Compound  Case  Method  Remark  Result
a-GaZnO (Ga:Zn = 5:1)  Ga atom (bonded to 5 O; 3.70 Å from the defect) at an O vacancy holding two H (charge 0; as two H on metals; the missing O was bonded to 3 Ga; nearest metals Ga at 1.7 Å, Ga at 1.9 Å, Ga at 2.1 Å, Zn at 2.9 Å and Ga at 3.0 Å)  r²SCAN  such values missed their lab check; a learned potential made the glass  C_Q (e²qQ/h) of ⁷¹Ga -16.1 MHz; η (EFG) 0.65
CdTe  As_Te center  DD-RSH-CAM  spin-orbit coupling matters here, and is left out; not converged with the cell's size; a lower state may be missing; a charge may not be stable; this method missed its lab check  ε(+1/0) − E_v 0.09 eV; E_c − ε(+1/0) 1.87 eV
the reaction CH2CCH* → CH2C* + CH* on Mo/Si-terminated tetragonal MoSi2(110)  -  harmonic transition-state theory on r2SCAN+rVV10//rev-vdW-DF2  the same calculation in rev-vdW-DF2 missed its lab check on barriers  log10 of the forward rate coefficient in s⁻¹ at 200 °C -0.7; log10 of the forward rate coefficient in s⁻¹ at 300 °C 1.9; log10 of the forward rate coefficient in s⁻¹ at 400 °C 3.8; log10(k_rev/s⁻¹) at 300 °C, per site at unit coverages -8.0
Ti_Si defect in an a-HfO2/a-SiO2 stack between TiN(001) electrodes with 1.7 surplus O/nm²  2.8 Å from the electrode's outer plane at interface 2 (with the amorphous SiO2), at a site bonded to 4 O, 8.6×10¹³ per cm²  r²SCAN  one site in one model; only its sign was checked against measurements  change in the barrier to electrons at the gate electrode (positive when the effective work function goes up) 0.10 eV